Simulation summary

With r²SCAN, we obtain for the point defect H_i[0] in Zr5SnSb2 (space group #15) (32-site supercell) an electronic density of states near the Fermi level (within about 0.4 eV) of 0.694 states/eV per atom.
With LDA, we obtain for In4Al2N5As (space group #8) an electronic density of states near the Fermi level (within about 0.4 eV) of 0.078 states/eV per atom.
With HSE, we obtain for LaNi2Si2 (space group #129) an electronic density of states near the Fermi level (within about 0.4 eV) of 0.462 states/eV per atom.
Calculations on the point defect P_S (site 1 of 4) in HfZrNb2S8 (space group #12) (sublattice concentration 1/16) with LDA yield an electronic density of states near the Fermi level (within about 0.4 eV) of 0.365 states/eV per atom.
Calculations on the point defect O_N in Ba2RhAgN (space group #123) (sublattice concentration 1/6) with r²SCAN yield an electronic density of states near the Fermi level (within about 0.4 eV) of 0.395 states/eV per atom.
Calculations on CsCl-type VRu with r2SCAN+D3(BJ)-ATM yield an electronic density of states near the Fermi level (within about 0.4 eV) of 1.531 states/eV per atom.
Calculations on a neutral Sb-on-Ga antisite (next to 2 P and 2 Sb) in In3Ga3P2Sb4 (space group Cm) (36-atom cell) with GGA-PBEsol yield an electronic density of states near the Fermi level (within about 0.4 eV) of 0.128 states/eV per atom.
With HSE, we obtain for a neutral Pd vacancy in CaYRhPd (space group F-43m) (32-atom cell) an electronic density of states near the Fermi level (within about 0.4 eV) of 0.364 states/eV per atom.
Calculations on the point defect La_i[0] in La3SeS2 (space group #164) (24-site supercell) with r²SCAN yield an electronic density of states near the Fermi level (within about 0.4 eV) of 0.512 states/eV per atom.
Calculations on the point defect O_i[0] in TiNiAl2 (space group #156) (36-site supercell) with PBEsol+U yield an electronic density of states near the Fermi level (within about 0.4 eV) of 0.609 states/eV per atom.
Calculations on the point defect Mg_Ag (next to 12 Ag) in PtAg3 (space group #187) (3.7% Mg doping) with HISS (remark: doubtful) yield an electronic density of states near the Fermi level (within about 0.4 eV) of 0.239 states/eV per atom.
Calculations on TiFe2Ga (space group #225) with GGA-PBEsol yield an electronic density of states near the Fermi level (within about 0.4 eV) of 0.907 states/eV per atom, a spin polarization near the Fermi level of -53.36 % and a maximum spin magnetic moment on a single atom of 0.580 μ_B.
Calculations on Y substituting for In (site 1 of 2) in InSb-IV (space group Cmcm) (1 in 12) with GGA-PBEsol yield an electronic density of states near the Fermi level (within about 0.4 eV) of 0.394 states/eV per atom.
Calculations on Nb substituting for Mo in W2MoAl (space group Ama2) (1 in 8) with HSE yield an electronic density of states near the Fermi level (within about 0.4 eV) of 0.306 states/eV per atom.
Calculations on Ta3AgAu (space group #107) with r2SCAN+SOC yield an electronic density of states near the Fermi level (within about 0.4 eV) of 0.574 states/eV per atom and a mixing energy relative to Ta3Ag2 and Ta3Au2 in the I4/mmm structure of -5.886 meV per atom.
With MN12-L, we obtain for the point defect Sb_Mo in TaMoN (space group #129) (25% Sb doping) an electronic density of states near the Fermi level (within about 0.4 eV) of 0.347 states/eV per atom.
Calculations on the point defect Ir_Os in UOs3B2 (space group #191) (11.1% Ir doping) with r²SCAN yield an electronic density of states near the Fermi level (within about 0.4 eV) of 0.565 states/eV per atom, a spin polarization near the Fermi level of 33.36 %, a net μ_spin per cell of 3.709 μ_B and a maximum spin magnetic moment on a single atom of 1.796 μ_B.
Calculations on Mo substituting for In in rock-salt InAs (space group Fm-3m) (1 in 16) with GGA-PBEsol (remark: doubtful) yield an electronic density of states near the Fermi level (within about 0.4 eV) of 0.447 states/eV per atom.
With GGA-PBEsol, we obtain for the point defect La_Ti in B2 TiRu (space group #221) (25% La doping) an electronic density of states near the Fermi level (within about 0.4 eV) of 0.586 states/eV per atom.
Calculations on HfWN (space group #156) with r²SCAN yield an electronic density of states near the Fermi level (within about 0.4 eV) of 0.357 states/eV per atom.
Calculations on the point defect Rh_Ir in CrIr3 (space group #221) (sublattice concentration 1/24) with GGA-PBEsol yield an electronic density of states near the Fermi level (within about 0.4 eV) of 0.765 states/eV per atom, a spin polarization near the Fermi level of 36.03 %, a net μ_spin per cell of 9.575 μ_B and a maximum spin magnetic moment on a single atom of 1.646 μ_B.
Calculations on Ba2AuGa3Ge4 (space group #115) with SCAN+rVV10 yield an electronic density of states near the Fermi level (within about 0.4 eV) of 0.324 states/eV per atom.
With r²SCAN, we obtain for the point defect Vac_Pd[0] in HfPdSn (space group #186) (36-site supercell) an electronic density of states near the Fermi level (within about 0.4 eV) of 0.233 states/eV per atom.
Calculations on PtCu3 (space group #69) with r2SCAN-L yield an electronic density of states near the Fermi level (within about 0.4 eV) of 0.382 states/eV per atom.
With optB86b-vdW, we obtain for the point defect Cu_i[0] in GaAl2N2As (space group #1) (24-site supercell) an electronic density of states near the Fermi level (within about 0.4 eV) of 0.122 states/eV per atom.
Calculations on the point defect Pd_Cu (site 2 of 2) in Cu3In (space group #139) (sublattice concentration 1/24) with GGA-PBEsol yield an electronic density of states near the Fermi level (within about 0.4 eV) of 0.281 states/eV per atom.
With r²SCAN, we obtain for LaTiAlGe2 (space group #119) an electronic density of states near the Fermi level (within about 0.4 eV) of 0.717 states/eV per atom.
Calculations on the point defect Pt_Ag in La2AgCu (space group #31) (sublattice concentration 1/8) with SG4 yield an electronic density of states near the Fermi level (within about 0.4 eV) of 0.938 states/eV per atom.
With HSE, we obtain for Ta3Ir5 (space group #65) an electronic density of states near the Fermi level (within about 0.4 eV) of 0.511 states/eV per atom.
With GGA-PBEsol, we obtain for Ca2AgGa5 (space group #63) an electronic density of states near the Fermi level (within about 0.4 eV) of 0.316 states/eV per atom, a G_Hill of 34.07 GPa, a VRH Young's modulus of 85.75 GPa, a Poisson's ratio (Hill) of 0.259, a longitudinal acoustic velocity (polycrystalline average) of 4.346 km/s and a speed of sound (shear waves, polycrystal) of 2.480 km/s.
Calculations on the point defect Vac_Y[0] (next to 8 Al, 2 Y and 4 Zn) in Y2ZnAl3 (space group #69) (36-site supercell) with GGA-PBEsol yield an electronic density of states near the Fermi level (within about 0.4 eV) of 0.508 states/eV per atom.
Calculations on Zr substituting for Hf (site 2 of 3) in Hf3TaAl2C2 (space group P3m1) (1 in 12) with MS-PBEl yield an electronic density of states near the Fermi level (within about 0.4 eV) of 0.319 states/eV per atom.